[SCAN+rVV10] tetragonal bismuth oxytelluride (Bi2O2Te) [I4/mmm, #139], (100)-plane biaxial strain: +0.8%: volume = 20.3 Å³ per atom
[AM05] tetragonal KBe4As3 [P4/mmm, #123]: lowest optical phonon at the zone centre (negative if imaginary) = 67.33 cm⁻¹
[mBEEF] orthorhombic MoCr2Ge [Ama2, #40] (remark: doubtful: it includes the strain energy of another functional's geometry): energy of formation = 0.05 eV per atom
[TPSS] orthorhombic Cr2CN [Pmma, #51] (remark: doubtful: it includes the strain energy of another functional's geometry): energy relative to the P-6m2 order = 6.849 meV/atom
[LDA] monoclinic YSc6InN8 [C2/m, #12]: calculated band gap = 0.32 eV
[r²SCAN] orthorhombic Nb2MoO8 [Cmm2, #35], using the V2MoO8 cell parameters (remark: doubtful): hole mass (harmonic mean over directions) = 2.214 m_e
[PET-OMat-S+D3(BJ) (machine-learned potential)] trigonal WMo2S2Se2Te2 [P3m1, #156], (0001)-plane biaxial strain: -1%: volume = 20.6 Å³ per atom
[LDA] tetragonal Cs2PdHgBr6 [I4/mmm, #139]: calculated band gap = 1.27 eV
[BLYP] monoclinic Pt2RuNiSi4 [Pm, #6]: volume = 15.2 Å³ per atom
[r²SCAN] orthorhombic Mg2AgAuSe4 [Cmmm, #65]: energy of formation = -0.68 eV per atom
[SOGGA] Cd2Hf7O16 [R-3] (remark: doubtful: it includes the strain energy of another functional's geometry): energy of formation = -3.15 eV per atom
[MACE-MPA-0 (machine-learned potential)] tetragonal Mo2Ir3Zn [P4/mmm, #123]: energy of formation = -0.29 eV per atom
[QSGW] orthorhombic GeSiO4 [Cmmm, #65], using the SnSiO4 cell parameters: calculated band gap = 4.82 eV
[PET-OMat-S (machine-learned potential)] rhombohedral Li2MgCoN2 [R3m, #160] (remark: not the ground state): shear modulus (Hill average) = 74.91 GPa, Young's modulus (Hill average) = 181.4 GPa, elastic constant C11 = 204.7 GPa, elastic constant C12 = 56.05 GPa, elastic constant C13 = 62.30 GPa, elastic constant C33 = 173.3 GPa
[r²SCAN] tetragonal Ta4Ir5Sb5 [I-4, #82]: volume = 21.1 Å³ per atom
[r²SCAN] Lu2Mo2C3 [C2/m], -0.75% biaxial strain in the (001) plane: lattice constant a = 11.14 Å, lattice constant b = 3.310 Å, lattice constant c = 5.614 Å, density = 9.812 g/cm³, mean distance to the nearest neighbour = 2.134 Å, shortest distance from Lu to its first shell of neighbours = 2.348 Å